DFT results

## N on O's site in amorphous InGaZnO4 of low density (5.24 g/cm³), mean over 3 sites with 1 In + 1 Ga + 1 Zn around the replaced O
DFT-HSE06 results
remark: a learned potential made the glass; not checked against measurements, and a related check on crystals missed
energy change on filling the oxygen vacancy from ½N$_{2}$ (charge 0 before and -1 after, Fermi level at the conduction band edge, negative if favourable): 0.21 eV